According to rev-vdW-DF2, 3-atom Mo cluster on F-covered Si(100)-(2×1), each dimer atom bearing one F (most stable structure found, including reactions with the surface) (remark: the same calculation in r2SCAN+rVV10 missed its lab check; an atom lies within the surface; it reacts with the surface, and a lower structure may well be missing) has a ΔE per atom relative to bulk metal of 2.09 eV and an average binding energy per atom of the supported cluster, free-atom reference (positive = bound) of 4.67 eV.

According to r²SCAN+rVV10, a cluster of 4 Pd atoms on the clean Ti termination of TiN(111) (lowest-energy isomer identified, without surface reaction) (remark: this method missed its lab check; a larger cell may hold a lower, longer shape; the slab's magnetism may be an artefact; this method wrongly makes the bulk metal magnetic) has a ΔE per atom relative to bulk metal of -0.72 eV.

According to DFT-PBEsol, Ir ad-cluster of 6 atoms on a freestanding MoS₂ sheet one layer thick, lacking one in 16 of its top S atoms (lowest-energy isomer identified, without surface reaction) (remark: the same calculation in r2SCAN+rVV10 missed its lab check) has a ΔE per atom relative to bulk metal of 2.24 eV and an average binding energy per atom of the supported cluster, free-atom reference (positive = bound) of 6.14 eV.

At the rev-vdW-DF2 level, rhodium cluster (n = 6) on a bare monoclinic-phase HfO₂(1̄11) substrate (lowest-energy isomer identified, without surface reaction) (remark: the same calculation in r2SCAN+rVV10 missed its lab check) shows a ΔE per atom relative to bulk metal of 1.88 eV, an average binding energy per atom of the supported cluster, free-atom reference (positive = bound) of 4.23 eV, an E_4 + E_2 − EN (adsorbed clusters, N the total number of atoms) of 1.97 eV and an E_3 + E_3 − EN (adsorbed clusters, N the total number of atoms) of 3.34 eV.